Computed values

| Compound | Space group | Theory | Result |
|---|---|---|---|
| Y-Pd-Ga compound Y₂PdGa₇ | P4mm | r2SCAN | field gradient Vzz (Pd) -2.59 ×10²¹ V/m²; field gradient's asymmetry (Pd) 0.00; quadrupole coupling size (Pd) 41.3 MHz; highest NQR line (Pd) 12.4 MHz |
| Ba-Ru-Al compound BaRu₂Al₉ | P6/mmm | r2SCAN | field gradient Vzz (Ba) -2.40 ×10²¹ V/m²; field gradient's asymmetry (Ba) 0.00; quadrupole coupling size (Ba) 13.7 MHz; highest NQR line (Ba) 6.84 MHz; field gradient Vzz (Ru) 1.96 ×10²¹ V/m²; field gradient's asymmetry (Ru) 0.00 |